{"compound": "NiBaSi", "space_group": "P4/nmm, No. 129", "system": "(100) slab, 6.0 Å film", "method": "r2SCAN meta-GGA", "D(E) averaged from about 0.2 eV below to about 0.2 eV above EF [states/eV per atom]": 0.659}
{"compound": "Hf2Si", "system": "thin (100)-oriented layer, about 10 Å thick, with Nb for the outermost Hf", "method": "WC", "D(E) averaged from about 0.2 eV below to about 0.2 eV above EF [states/eV per atom]": 0.956}
{"compound": "NiNbZrP", "space_group": "P2_1/m, No. 11", "method": "r²SCAN+rVV10", "D(E) averaged from about 0.2 eV below to about 0.2 eV above EF [states/eV per atom]": 0.735}
{"compound": "Cu4ScY5", "space_group": "P4/mmm, No. 123", "method": "DFT (PBEsol)", "D(E) averaged from about 0.2 eV below to about 0.2 eV above EF [states/eV per atom]": 0.821, "isotropic shear modulus μ (Hill approximation) [GPa]": 35.76, "E_VRH [GPa]": 91.15, "elastic constant C11 [GPa]": 120.4, "elastic constant C12 [GPa]": 43.51, "elastic constant C13 [GPa]": 45.04}
{"compound": "Cu7Al3", "space_group": "C2/m", "system": "(110) surface, 3.6 Å film", "method": "r2SCAN meta-GGA", "D(E) averaged from about 0.2 eV below to about 0.2 eV above EF [states/eV per atom]": 0.446}
{"compound": "AgAuZr6", "space_group": "I4/mmm, No. 139", "method": "r²SCAN+D3(BJ)", "D(E) averaged from about 0.2 eV below to about 0.2 eV above EF [states/eV per atom]": 0.745}
{"compound": "Co3FeSc2", "space_group": "P6_3/mmc, No. 194", "system": "(10-10) slab, 8.4 Å film", "method": "r2SCAN meta-GGA", "D(E) averaged from about 0.2 eV below to about 0.2 eV above EF [states/eV per atom]": 0.775, "DOS spin polarization near EF [%]": -32.47, "highest spin magnetic moment among all atomic sites [μ_B]": 2.768}
{"compound": "TaZrC2", "space_group": "P4/nmm, No. 129", "method": "r2SCAN meta-GGA", "D(E) averaged from about 0.2 eV below to about 0.2 eV above EF [states/eV per atom]": 0.226}
{"compound": "WCr", "system": "(001) film, about 12 Å thick, with Ta for the outermost W", "method": "HSE06 hybrid DFT", "D(E) averaged from about 0.2 eV below to about 0.2 eV above EF [states/eV per atom]": 0.663}
{"compound": "TiVMoPt", "space_group": "F-43m", "method": "MS0", "D(E) averaged from about 0.2 eV below to about 0.2 eV above EF [states/eV per atom]": 1.046, "mean carrier speed at the Fermi energy [10⁵ m/s]": 2.529}
{"compound": "Al3Sc2Ge2", "system": "thin (100)-oriented layer, about 10 Å thick (on the ordered crystal's own axes), with Ga for the outermost Al", "method": "DFT (PBEsol)", "D(E) averaged from about 0.2 eV below to about 0.2 eV above EF [states/eV per atom]": 0.537}
{"compound": "AlCuBaSi2", "space_group": "I-4m2, No. 119", "system": "(100) slab, 8.7 Å film", "method": "r2SCAN meta-GGA", "D(E) averaged from about 0.2 eV below to about 0.2 eV above EF [states/eV per atom]": 0.312}
{"compound": "AuPdCa2", "system": "thin (010)-oriented layer, about 9 Å thick (on the ordered crystal's own axes), with Pt for the outermost Au", "method": "r2SCAN meta-GGA", "D(E) averaged from about 0.2 eV below to about 0.2 eV above EF [states/eV per atom]": 0.311}
{"compound": "PtLa", "space_group": "Fm-3m, No. 225", "system": "(110) slab, 12.6 Å film", "method": "r2SCAN meta-GGA", "D(E) averaged from about 0.2 eV below to about 0.2 eV above EF [states/eV per atom]": 0.551}
{"compound": "InZnBa2", "system": "thin (110)-oriented layer, about 14 Å thick, with Y for the outermost Ba", "method": "DFT (PBEsol)", "remark": "doubtful", "D(E) averaged from about 0.2 eV below to about 0.2 eV above EF [states/eV per atom]": 0.649}
{"compound": "Ba4PtAg2", "space_group": "C2/m", "system": "(110) surface, 4.5 Å film", "method": "optB88-vdW", "D(E) averaged from about 0.2 eV below to about 0.2 eV above EF [states/eV per atom]": 0.813}
{"compound": "ZnCu2CaBa2O6", "space_group": "P4/mmm, No. 123", "system": "(101) slab, 11.0 Å film", "method": "EV93", "D(E) averaged from about 0.2 eV below to about 0.2 eV above EF [states/eV per atom]": 0.227}
{"compound": "PdYAs", "system": "thin (100)-oriented layer, about 14 Å thick (on the ordered crystal's own axes), with Sc for the outermost Y", "method": "r2SCAN meta-GGA", "D(E) averaged from about 0.2 eV below to about 0.2 eV above EF [states/eV per atom]": 0.199}
{"compound": "CuHfSc", "space_group": "P4/nmm, No. 129", "system": "(100) slab, 6.3 Å film", "method": "r2SCAN meta-GGA", "D(E) averaged from about 0.2 eV below to about 0.2 eV above EF [states/eV per atom]": 1.177}
{"compound": "TiScP", "space_group": "P4/nmm, No. 129", "system": "(101) slab, 13.1 Å film", "method": "r2SCAN meta-GGA", "D(E) averaged from about 0.2 eV below to about 0.2 eV above EF [states/eV per atom]": 0.964}
{"compound": "InGaBSb3", "space_group": "Imm2", "system": "(100) surface, 8.3 Å film", "method": "r²SCAN+SOC", "D(E) averaged from about 0.2 eV below to about 0.2 eV above EF [states/eV per atom]": 0.129}
{"compound": "WTi4Ge3", "space_group": "I4/mcm, No. 140", "system": "(101) slab, 9.0 Å film", "method": "HSE12s", "D(E) averaged from about 0.2 eV below to about 0.2 eV above EF [states/eV per atom]": 0.595}
{"compound": "Al3CuNi3", "space_group": "R3m, No. 160", "system": "(11-20) slab, 6.7 Å film", "method": "DFT (PBEsol)", "D(E) averaged from about 0.2 eV below to about 0.2 eV above EF [states/eV per atom]": 1.105}
{"compound": "Ir3Mn", "space_group": "P-6m2, No. 187", "system": "(11-20) slab, 8.0 Å film", "method": "r2SCAN meta-GGA", "D(E) averaged from about 0.2 eV below to about 0.2 eV above EF [states/eV per atom]": 0.981, "DOS spin polarization near EF [%]": 4.28, "highest spin magnetic moment among all atomic sites [μ_B]": 3.870}